Calculated properties

formula  symmetry  system  functional  remark  E_form(ε = +1%) − E_form(ε = 0), uniaxial σ ∥ [110], q = -1, EF = EV, lowest-energy orientation [meV]
C  Fd-3m  Fe on C's site, in its lowest form at each charge  HSE06 hybrid DFT  it may have changed its form  -392